| Crystal | Space group | Case | Functional | Remark | A_iso(¹¹⁵In) [MHz] | Anisotropic ¹¹⁵In hyperfine interaction constant b (A∥ = a + 2b) [MHz] |
|---|---|---|---|---|---|---|
| bixbyite In2O3 | Ia-3 | V_In-Sn_In associate, charge -1, spin 1/2, on the In site with 6 O at a mean 2.18 Å and the In site with 6 O at a mean 2.19 Å, about C1 symmetry, nucleus: In with 6 O at 2.11 to 2.24 Å, 2.23 Å from the atom with the most spin | HSE06 | this charge is never the stable one; the isotropic part lacks core polarization | -143 | 0.57 |
| GaInO4Zn | P2/m | O_i-Mg_Zn associate, Ga and Zn ordered in rows, charge +1, spin 1/2, about Cs symmetry, nucleus: In with 5 O at 2.07 to 2.20 Å, 2.59 Å from the atom with the most spin | HSE06 | the isotropic part lacks core polarization | -13.6 | -1.56 |